Within LAK, the Zr-Hg-Al compound Zr2HgAl in P4/mmm, No. 123 (remark: doubtful: it includes the strain energy of another functional's geometry) is found to have a formation energy of -0.18 eV per atom.
Within r²SCAN, scandium titanium nitride (Sc2TiN3) in Cmmm, No. 65 is found to have a formation energy of -2.09 eV per atom.